| formula | symmetry | functional | E_surf [J m-2] |
|---|---|---|---|
| (201)-oriented Sc3Ni5B2 surface | P4/mbm | r2SCAN meta-GGA | 1.86 |
| (101)-oriented MnFeSi surface | Pnma | r2SCAN meta-GGA | 2.04 |